Computed values

Calculations on interstitial O in Nb2N (P-31m) (most stable site, O next to 6 Nb and 2 N, O taken from O2 gas) with r2SCAN+rVV10 on rescaled r2SCAN geometries (remark: not checked against measurements) yield an energy of solution ΔE_sol (ZPE not included) of -2.84 eV and an E_sol incl. r2SCAN ZPE of -2.81 eV.
Calculations on O-site N near the a-Al2O3/a-InGaZn4O7 interface (0.3 Å into the amorphous Al2O3 from interface 1, at a site bonded to 1 Al + 1 Ga + 2 Zn) with DFT-HSE06 (remark: one site in one model; a metastable level; includes a wider rearrangement of the stack; not converged with the cell's size; this method missed its lab check; includes rebonding) yield a 1D configuration coordinate offset ΔQ, charge states +4/+3 of 22.4 amu^½ Å.
Calculations on the reaction cyclo[C(CH3)(SiCl2)CHCHCHCH]* → cyclo[C(CH3)(SiCl)CHCHCHCH]* + Cl* on Si-terminated ZrSi2(021) (axes c < a < b) with rev-vdW-DF2 (remark: not checked against measurements) yield a reaction energy E_rxn, non-interacting separate adsorbates of -0.60 eV.
Calculations on a CoAl(001)/BaTiO3(001)/CoAl(001) capacitor (P4mm film, Co-terminated electrodes) under short-circuit boundary conditions (17 cation planes thick, ending in TiO2, CsCl-type CoAl strained to fit the film, abrupt single-domain model) with self-consistent HSE06 on r2SCAN+rVV10 geometries (remark: the same calculation in HSE06 missed its lab check; carriers spilled into the film in r2SCAN+rVV10, so barriers and fields reflect a pinned band edge, not the interface; a hybrid is unreliable in the metal) yield an electron barrier height for polarization directed away from the interface of 1.09 eV, an electron barrier height for polarization directed toward the interface of 0.38 eV, a Φp (P pointing away from the interface) of 2.23 eV and a p-type SBH (polarization into the interface) of 2.94 eV.
With r2SCAN-D4//ωB97X-D3(BJ), we obtain for the gas-phase dissociative ionization e⁻ + AlCl2(iPr-amd) → AlCl2⁺ + iPr-amd + 2 e⁻ (iPr-amd: N,N'-diisopropylacetamidinato) (remark: not checked against measurements) a thermochemical threshold at 0 K of 13.14 eV.
Calculations on the La_Zr–Cl_O complex in baddeleyite (zirconium dioxide) (charge -1, spin 1/2, on the O site with 3 Zr at a mean 2.09 Å, about C1 symmetry) with DD-PBE0 on HSE06 geometries yield a total chlorine spin population of 0.01 electrons, a total lanthanum spin population of 0.00 electrons, a total oxygen spin population of 0.28 electrons and a total zirconium spin population of 0.70 electrons.
Calculations on the reaction MoO2Br2* → MoO2Br* + Br* on Si-terminated tetragonal MoSi2(112) precovered with 6.5 Br per nm² (1.24 nm² cell) with harmonic transition-state theory on RPBE//rev-vdW-DF2 (remark: the surface itself rearranges; it may split as it lands; the layer has a lower arrangement that the search missed; no saddle, and the path may rise further; may be too fast, as any rise to the separated fragments isn't counted; the reactant is unbound in this method, so this means little) yield a lg(k_fwd/s⁻¹) at 200 °C of 5.3, a lg(k_fwd/s⁻¹) at 300 °C of 6.6 and a lg(k_fwd/s⁻¹) at 400 °C of 7.5.
With DFT-r2SCAN, we obtain for a freestanding 0.23 nm (0001) film of hexagonal Ti (titanium) (P63/mmc, No. 194) (1 atomic layer, 300 K, current along [11-20]) (remark: not checked against measurements; magnetic here, unlike the bulk, perhaps spuriously) a width-normalized ballistic conductance of 5.04 G₀/nm, a G_ballistic/A of 1.68 ×10¹⁵ S/m², a Sharvin conductance per unit area relative to the bulk value of 2.75, a bulk-normalized conductivity (CRTA, same τ as bulk) of 4.05 and a G↑/(G↑ + G↓) in the ballistic limit (↑ = majority spin) of 74 %.
With r2SCAN+rVV10, we obtain for the reaction O-WCl3(OH)* + H2O → O-WCl2(OH)2* + HCl (co-reactant's ligand exchange; following O-H* + WCl5 → O-WCl4* + HCl and then O-WCl4* + H2O → O-WCl3(OH)* + HCl; the grafted W is bonded to one O and one OH of the surface) on α-cristobalite SiO2(101) with 4.9 single silanols per nm² (1.63 nm² cell) (remark: this method missed its lab check on barriers; a higher saddle may lie on the way; a lower path may exist) an activation energy with respect to the adsorbed reactant of 1.11 eV, an apparent activation energy (TS relative to the separated reactants) of -0.11 eV, a reverse activation barrier measured from the adsorbed final state of 0.09 eV and a maximum uphill energy along the full pathway through desorption, from any state to any later one of 1.44 eV.
With r2SCAN+rVV10 on rev-vdW-DF2 geometries, we obtain for an ordered monolayer of the amine C10H6F17N (R-NH2 → RNH2*, R = 1H,1H,2H,2H-perfluorodecyl) on bare Ni(111) (3.21 molecules per nm², 1 per cell) (remark: not checked against measurements) a per-molecule reaction energy ΔEr (from the uncoated surface and gaseous reactant, ΔEr < 0 favorable) of -2.02 eV and a work function Φ of the uncoated substrate of 5.02 eV.
Calculations on an O atom (bonded to 2 Si at 1.61 to 1.62 Å with an angle of 122°; 3.4 Å from the defect's centre; 1.7 Å into the amorphous SiO2 from the interface) at interstitial H (charge -1; 3.8 Å into the amorphous SiO2 from the interface) in a stack of amorphous Al2O3 on amorphous SiO2 with r2SCAN ΔSCF on HSE06 geometries (remark: atoms' shifts narrowly missed their lab check; one small model of the interface; atoms move off their sites; includes this model's interface dipole; not converged with the cell's size) yield an O 1s binding energy shift relative to the average inside the defect-free amorphous Al2O3 of -0.45 eV.
Calculations on the reaction CHC(C)N* → CHCC* + N* on Co/Si-terminated CoSi2(110) with RPBE//rev-vdW-DF2 yield an Ea from the adsorbed reactant of 1.36 eV.
With transition-state theory on HSE06-D3(BJ)//r2SCAN+rVV10 with a ωB97M-V cluster correction, we obtain for the reaction N-H* + GeF4 → N-GeF3* + HF (first ligand exchange) on β-Si3N4(0001) functionalized with 6.0 NH2 and 6.0 NH per square nanometer (1.50 nm² cell) (remark: r2SCAN+rVV10 missed its lab check on barriers) a log_10 r for barrier crossing from the gas phase (r in s⁻¹ per unoccupied site, p = 1 Torr, T = 400 °C) of 4.4, a log10(kf/s⁻¹) at 100 °C starting from the adsorbed pre-reaction complex of 0.8, a log10(kf/s⁻¹) at 200 °C starting from the adsorbed pre-reaction complex of 3.4, a log10(kf/s⁻¹) at 300 °C starting from the adsorbed pre-reaction complex of 5.1 and a log10(kf/s⁻¹) at 400 °C starting from the adsorbed pre-reaction complex of 6.3.
Calculations on the loss of H⁺ from the neutral complex [Hf(C3H2O4)2(H2O)3] to give [Hf(C3H2O4)2(OH)(H2O)2]⁻ in water (ligand, in any protonation state: malonate) with r2SCAN-D4/SMD//B3LYP-D4 with no outer waters and a literature proton hydration energy (remark: the same calculation in ωB97M-V/SMD missed its lab check; the method's mean absolute error on like measurements is 4.0 log units) yield an acid dissociation exponent at 25 °C of 0.0.
With HSE06 on r2SCAN geometries, we obtain for an O atom (bonded to 1 In and 2 Ga; 3.58 Å from the defect) at an O vacancy holding two H (charge +2; as one H on metal and a hydroxyl; the missing O was bonded to 3 In and 1 Ga; nearest metals In at 2.0 Å, In at 2.2 Å, Ga at 2.4 Å, In at 2.8 Å and In at 3.8 Å) in amorphous In-Ga mixed oxide with a molar In-to-Ga ratio of 1:1 (remark: such values missed their lab check; a learned potential made the glass) a ¹⁷O C_Q of 5.20 MHz.
Calculations on a freestanding (101)-oriented HfO2 thin film 8 cation layers thick, cut from the ferroelectric orthorhombic Pca2_1 phase (polar axis c, 1×2 cell, with 3 × (F⁻ added on the positive face and O replaced by F on the negative face) per 73 Å² cell) with LDA on r2SCAN+rVV10 geometries (remark: not checked against measurements; includes the effect of the field from its faces' net charge; the bare film is only metastable) yield an energy of reaction of HF with the clean slab to give surface charges and H2O, per charge pair (negative if downhill) of -3.521 eV.